DFT results

Formula & Space group & Case & Method & Remark & Result & experiment \\
\hline
orthorhombic Y$_{3}$Bi$_{2}$Te & Immm & wavelength: 1310, thickness: 10 & r2SCAN+rVV10 & - & contrast of the reflectance between polarisations at 1310 nm 13 points & - \\
Sr-åkermanite (strontium magnesium disilicate) & P$\bar{4}$2$_{1}$m & - & DFT-r2SCAN & - & density 3.69 g/cm³; energy above competing phases -18 meV/atom; cohesive energy 6.11 eV/atom & - \\
monoclinic As$_{2}$S$_{3}$O$_{12}$ & P2$_{1}$/c & - & BSE on r2SCAN & - & linear dichroism of the O K edge 5.03 Mb; depth of the O K edge's first peak under the conduction band by the Bethe-Salpeter equation 3.4 eV & - \\
tetragonal palladium(II) selenide & P4$_{2}$/m & - & r2SCAN+rVV10 & - & density 7.78 g/cm³; energy above competing phases -15 meV/atom; cohesive energy 3.95 eV/atom; states at Fermi level 0.05 per eV per atom & density 7.8 g/cm³ \\
Ga2Te2S & Cc & - & derived from AMSET without the carriers' screening of phonons (r2SCAN's bands fitted to HSE06's, with spin-orbit coupling), and from the phonons' Boltzmann equation (r2SCAN+rVV10) & - & peak figure of merit with holes at 600 K for the lattice scaled from 300 K 0.203 & - \\
orthorhombic Li$_{2}$Ca$_{2}$Sn$_{3}$ & Cmcm & - & DFT-r2SCAN & - & density 4.17 g/cm³; energy above competing phases 43 meV/atom; cohesive energy 3.01 eV/atom; states at Fermi level 0.44 per eV per atom & - \\
CuZn3InS5 & C2221 & - & DD-r2SCANH with spin-orbit coupling & - & computed band gap 2.5 eV & - \\
orthorhombic HfSe$_{5}$ & Cmcm & - & r2SCAN+D4 & without spin-orbit coupling & computed band gap 0.0 eV & - \\
cubic Ti$_{2}$WTc & Fm$\bar{3}$m & - & DFT-r2SCAN & - & bulk modulus 205 GPa & - \\
CaPdAlSi2 & I-4m2 & - & r2SCAN with the coupling to phonons & - & Sommerfeld coefficient γ in r2SCAN, with any correction for spin-orbit coupling 3.20 mJ/(mol K²) & - \\
Ca3Pt4Cd8 & Fm-3m & - & DFT-r2SCAN & - & highest vibration at Γ, without the longitudinal shift 206 cm⁻¹; lowest optical vibration 33 cm⁻¹; frequency of Ca in step with its own copies 165.5 cm⁻¹ & - \\
monoclinic YCBr & C2/m & - & DFT-r2SCAN & - & least plasma energy over polarisations 0.33 eV; ratio of the second-greatest to the greatest of the three principal plasma energies 0.74; share of sunlight that a flat surface absorbs 54 %; transmittance of daylight through a film 10 nm thick 94 %; plasmonic quality −ε1/ε2 at 633 nm 0.00; reflectance at 633 nm 35 % & - \\
DyPt₄In₄ & P6₃/mmc & - & DFT-r2SCAN & - & volume 20 Å³/atom & - \\
cubic W$_{3}$Ni$_{2}$N & P4$_{1}$32 & - & DFT-r2SCAN & - & formation energy -0.2 eV/atom & - \\
tetragonal BiSc$_{4}$Te$_{3}$ & I4/mmm & - & r2SCAN+rVV10 & - & density 6.27 g/cm³; energy above competing phases 56 meV/atom; cohesive energy 4.55 eV/atom; states at Fermi level 0.62 per eV per atom & - \\
chromium vanadate-III & - & - & HSE06, on the structure from r2SCAN, of the electrons alone, at long wavelengths & - & birefringence 0.077; refractive index 2.153 & - \\
orthorhombic BaCu$_{2}$O$_{3}$ & Cmmm & - & r2SCAN+U & - & density 5.78 g/cm³; energy above competing phases 13 meV/atom & - \\
tetragonal AgCuAl$_{2}$Se$_{4}$ & I$\bar{4}$2m & - & DFT-r2SCAN & - & electronic permittivity by r2SCAN 6.61 & - \\
AgIn3As2Te2 & P-4m2 & (001) surface & DFT-r2SCAN & - & ionization energy 5.5 eV & - \\
orthorhombic Pb$_{6}$WO$_{6}$(BO$_{3}$)$_{2}$ & Cmcm & - & r2SCAN+rVV10 & - & formation energy -1.9 eV/atom & - \\
Sc3As2 & Pnma & (013) surface & DFT-r2SCAN & - & work function 3.5 eV & - \\
cubic CdZn$_{3}$O$_{4}$ & P$\bar{4}$3m & - & AMSET without the carriers' screening of phonons (r2SCAN's bands fitted to HSE06's, with spin-orbit coupling) & - & share of polar phonons in the pure crystal's scattering of electrons at 900 K 89 %; ratio of the best axis's peak power factor with electrons at 900 K by AMSET to the worst axis's at that doping 1.0; peak power factor with electrons at 900 K by AMSET along the best axis 4.1 μW/(cm K²); conductivity with 10¹⁹ electrons per cm³ at 900 K by AMSET 49 S/cm; mobility with 10¹⁹ electrons per cm³ at 900 K by AMSET 30 cm²/(V s) & - \\
SnW2O8 & P2/c & - & a fit to the RPA's screening (on r2SCAN's bands) & - & inverse range of the screening 1.40 Å⁻¹ & - \\
ullmannite-type IrSbSe & - & - & DFT-HSE06 & - & computed band gap 1.9 eV & - \\